First-principles data

CaBe4CN2 (space group Amm2) | diffusion Monte Carlo on cohesion (with LDA's fixed nodes, against r2SCAN) | DMC correction to the cohesive energy -0.24 eV/atom
WBi (space group Cmce) | r2SCAN+rVV10 | crystallographic density D_x 13.37 g/cm3 | E_compound − E_competing phases 78 meV atom⁻¹ | energy of cohesion 5.39 eV/atom | DOS(E_F) 0.31 per eV per atom
Sn5Te4 (space group P3m1) | r2SCAN+rVV10 | magnetic moment 0.00 μB per atom
Nd6TcO12 (space group R-3) | DFT-r2SCAN (remark: 4f moments left out; the magnetic order is undecided) | maximum on-site magnetic moment 0.57 μ_B | magnetic polarization J 0.04 T | FM stabilisation energy against the most favourable competing order 1 meV per magnetic atom